First-principles data

Within PBE, Al2NP (space group P3m1) is found to have a ρ of 2.694 g/cm³, an average nearest-neighbor distance of 2.036 Å, an a of 3.486 Å, a cell length c of 5.796 Å and a mean first-shell distance at the Al site of 2.030 Å. Within LDA, Li2VNbO6 (space group R-3) is found to have an enthalpy of formation of -2.75 eV atom⁻¹. BaSrF4 (space group P4/mmm) was studied in PBE+D3(BJ), where its calculated band gap Eg equals 6.46 eV. Within PBE, NiCu4Zn5 (space group P4/mmm) (+0.8% biaxial strain in the (001) plane) is found to have a N(E) within ~0.2 eV of EF of 0.339 states/eV per atom and a mean biaxial stress (tension positive) of 0.712 GPa. Within r2SCAN, BiInSb2Te6 (space group R3m) is found to have a D(EF) of 0.011 states/eV per atom. Al2AsSb (space group R3m) (+4.5% shear strain between [1-100] and [0001]) was studied in HSE06@PBE, where its calculated band gap Eg equals 0.93 eV. Al2PAs (space group R3m) (at 6 GPa) was studied in GW (G0W0 from PBE), where its calculated Eg (direct) equals 2.894 eV. alpha-quartz SiO2 (space group P3221) (+2% uniaxial strain along [11-20]) was studied in non-SCC DFTB (tight binding), where its strain-induced change in total energy equals 0.976 meV per atom and its uniaxial stress (tension positive) equals 1.298 GPa.